With HISS, we obtain for C_i near the interface of nitrided SiO$_{2}$ with polar-face 4H-SiC (1.2 Å into the amorphous SiO2 from interface 1, the Si face, (0001), of 4H-SiC against nitrided SiO2, bonded to 1 C + 1 H at charge +2, bonded to 1 C + 1 H + 2 Si at charge -2) (remark: one site in one model; the defect moves or rebonds away from this site; not converged with the cell's size; the same calculation in HSE06 missed its lab check) a (+2/+1) charge transition level above the VBM of 4H-SiC of 0.91 eV.